At the PBEsol level, a (100)-oriented Ca$_{2}$Zn$_{3}$ surface in Immm (8.8 Å thick) shows a surface energy of 0.9 J/m².
According to SevenNet-0 (machine-learned potential), the $\mathrm{Cl_{O}}$ defect (next to 1 Nb) in Mg$_{3}$Nb$_{2}$O$_{8}$ in C2/m (1 of 16 replaced) has a substitution energy of 2.6 eV.
At the LDA level, P substituting for Cu in 2H-YCuO2 in P63/mmc (1 in 8) shows a net spin moment of the cell of 2 μB and a largest spin moment on one atom of 1.198 μB.
At the r²SCAN level, Ag$_{3}$AuO$_{4}$ in P-1 shows a density of 8.142 g/cm³, a mean distance to the nearest neighbour of 2.015 Å, a mean distance from Au to its 2 nearest neighbours of 1.989 Å and a mean distance from Ag to its 2 nearest neighbours of 2.035 Å.
According to r²SCAN, the neutral $\mathrm{V_{Ga}}$ defect (site 3 of 3) in Ga$_{3}$AlN$_{4}$ in R3m (32 atoms/cell) has a calculated gap between filled and empty levels of 0.516 eV.
According to PBEsol, Mg$_{4}$La$_{4}$ZnCd$_{3}$In$_{4}$ in P-43m has an energy of formation of -0.4 eV per atom.
At the HSE06 level, the $\mathrm{P_{S}}$ defect in K$_{2}$CuVS$_{4}$ in Fddd (1 of 16 replaced) shows a calculated widest gap near the Fermi level of 1.125 eV, a calculated gap between filled and empty levels of 1.125 eV, a net spin moment of the cell of 1 μB and a largest spin moment on one atom of 0.343 μB.
According to HSE06, the neutral $\mathrm{V_{In}}$ defect in Pt$_{6}$AgIn in P4/mmm (32-atom cell, chemical potentials of the pure elements) (remark: doubtful: it includes the strain energy of another functional's geometry) has a defect formation energy of 3.0 eV.
At the HSE06 level, the neutral $\mathrm{V_{As}}$ defect (site 2 of 2) in seligmannite (CuPbAsS$_{3}$) (24 atoms/cell) (remark: doubtful: the moment doesn't fit the electron count, so bands are partly filled on this k-mesh) shows a calculated widest gap near the Fermi level of 1.227 eV, a calculated gap between filled and empty levels of 0.000 eV, a net spin moment of the cell of 1.999 μB and a largest spin moment on one atom of 0.375 μB. In experiments on undoped CuPbAsS3 (Pmn21), the band gap is 1.33 eV (295 K).
According to BLYP, a (110)-oriented Heusler ScPt$_{2}$In surface (11.5 Å thick) (remark: doubtful) has a density of states within about 0.2 eV of the Fermi level of 0.460 states/eV per atom.
At the PET-OMat-S (machine-learned potential) level, Sn$_{3}$S$_{2}$SeTe$_{3}$ in R3 (remark: doubtful: it includes the strain energy of another functional's geometry) shows an energy of formation of -0.2 eV per atom.
At the PBEsol level, MnPtAl in P6$_{3}$/mmc shows a net moment of 1.1 μB per atom.
At the r²SCAN level, a (100)-oriented GdVO$_{4}$ surface in I4$_{1}$/amd (10.8 Å thick) shows an electron affinity of 4.4 eV.
At the r²SCAN level, a (001)-oriented TlMnCl$_{3}$ surface in Pnma (21.7 Å thick) shows an ionization potential of 6.0 eV.
At the r2SCAN0 level, GaN shows a calculated band gap of 4.2 eV. In the lab, GaN (P63mc) shows a band gap of 3.5 eV (hexagonal, 0 K).
According to rMS-RPBEl, a (10-10)-oriented La$_{6}$RhCo$_{2}$ surface in P-31m (12.1 Å thick) (remark: doubtful: it includes the strain energy of another functional's geometry) has a surface energy of 0.9 J/m².
At the CAM-B3LYP level, Tl substituting for In in chalcopyrite CuInSe2 in I-42d (1 in 8) shows a calculated widest gap near the Fermi level of 3.150 eV and a calculated gap between filled and empty levels of 3.150 eV. In the lab, undoped CuInSe2 (chalcopyrite, I-42d) shows a band gap of 1.0 eV (298 K).
According to optB86b-vdW, Ag$_{3}$Te in P6$_{3}$/mmc has a density of states within about 0.2 eV of the Fermi level of 0.200 states/eV per atom.
At the r²SCAN level, the $\mathrm{W_{Mo}}$ defect (next to 12 Al) in Mo$_{2}$NiAl$_{5}$ in P4/mmm (1 of 8 replaced) (remark: doubtful: the cells may be in different spin or electronic states, so their differences needn't come from the stated change) shows a lattice constant a of 3.743 Å, a lattice constant c of 8.190 Å, a mean distance from the doped site to its 12 nearest neighbours of 2.784 Å and a change in volume per atom of 0.086 %.
At the vdW-DF3-opt1 level, a (110)-oriented film of Hf$_{3}$RhCu$_{2}$ (slab thickness ca. 9 Å, Miller indices {110} in the underlying cubic lattice, Ni substitution at the outermost Cu positions) shows a calculated band gap of 0.0 eV.
According to HISS, a 2D slab of 4H-AgI (4L) has an electron affinity of 3.6 eV.
According to HSE06, NiCo$_{2}$Se$_{4}$ in C2/m has a calculated band gap of 0.0 eV.
According to PET-OMAD-S (machine-learned potential), HgMg$_{2}$S$_{2}$Se in Cm has a volume of 25 Å³ per atom.
At the vdW-DF-C09 level, the neutral $\mathrm{O_{i}}$ defect in WMo$_{14}$Al in P4/mmm (32 atoms/cell) shows a density of states within about 0.4 eV of the Fermi level of 0.590 states/eV per atom.
According to r2SCAN+rVV10, a neutral Be vacancy (site 2 of 4) in Be4CdZn3Te8 in P3m1 (48-atom cell) (remark: doubtful: the moment doesn't fit the electron count, so bands are partly filled on this k-mesh) has a net spin moment of the cell of 1.128 μB and a largest spin moment on one atom of 0.145 μB.
According to PBEsol, a (100)-oriented Zr$_{3}$TiN$_{4}$ surface in I4/mmm (4.5 Å thick) has a surface energy of 1.6 J/m².
At the HSE06 level, a neutral Ge-on-Si antisite (site 2 of 4) in Ge5Si7 in P-4m2 (48-atom cell) shows a calculated widest gap near the Fermi level of 0.976 eV and a calculated gap between filled and empty levels of 0.976 eV.
At the HSE06 level, Ta$_{5}$Mo in C2/m shows a calculated band gap of 0.0 eV.
According to LDA, K$_{2}$CdSiTe$_{4}$ in I-42m has a hole mass (harmonic mean over directions) of 0.966 m_e.
According to PBEsol, the neutral $\mathrm{H_{i}}$ defect in RhNi$_{4}$CuAl$_{6}$ in Amm2 (24 atoms/cell) has a density of states within about 0.4 eV of the Fermi level of 0.356 states/eV per atom.
According to PBEsol+SOC, a (100) film of TaSiP (about 8 Å thick (on the ordered crystal's own axes), with V for the outermost Ta) has a density of states within about 0.2 eV of the Fermi level of 0.506 states/eV per atom, a largest spin moment on one atom of 0.428 μB and a largest orbital moment on one atom, in size of 0.016 μB.
At the BLYP level, the $\mathrm{Zr_{Hf}}$ defect (site 3 of 3) in Hf$_{5}$Ti$_{2}$C$_{7}$ in P-1 (1 of 10 replaced) (remark: doubtful: it includes the strain energy of another functional's geometry) shows a substitution energy of 0.2 eV.